Simulation summary

[rev-vdW-DF2//r2SCAN+rVV10] rearranged form of amorphous Si3N4 with F and NH, after replacing 0.9 N per nm² by 3 F each, reaction N(surface) + 3/2 F2(g) → 3 F(surface) + 1/2 N2(g), 1.16 nm² supercell (remark: not checked against measurements; its edge-sharing tetrahedra may be unusually reactive; one patch of a glass that a learned potential made): mean reaction energy (from zero up to this coverage) = -11.58 eV
[DFT-PBEsol] tetragonal WSi2 (tungsten silicide) (space group I4/mmm), germanium atoms randomly occupying silicon lattice sites, Si-site fraction 9%, overall site fraction 5.8/100: root-mean-square displacement of the atoms from their lattice sites = 0.02 Å, largest principal strain against the perfect crystal at equal volume (in any cell, uncertain by up to 2 points) = 0.1 %
[r2SCAN on HSE06 geometries] anatase titanium(IV) oxide (space group I4_1/amd), Ti-site Cu, charge 0, spin 3/2, about C2v symmetry, nucleus: O with 1 Cu at 2.02 Å and 2 Ti at 2.10 Å, 2.02 Å from the atom with the most spin (remark: a lower, rearranged state exists): quadrupole coupling eQVzz/h of ¹⁷O = -11.6 MHz, net spin on the atom (in its Voronoi cell) = 0.951 electrons
[TASK] hexagonal LuPdIn (space group P-62m) (remark: not checked against measurements): ballistic conductance per area (across the (0001) plane) = 0.628 ×10¹⁵ S/m², ballistic conductance per area (across the (10-10) plane) = 0.331 ×10¹⁵ S/m², ballistic conductance per area (across the (11-20) plane) = 0.339 ×10¹⁵ S/m², ballistic conductance per area (across the (10-11) plane) = 0.610 ×10¹⁵ S/m², ballistic conductance per area (mean over all planes) = 0.481 ×10¹⁵ S/m²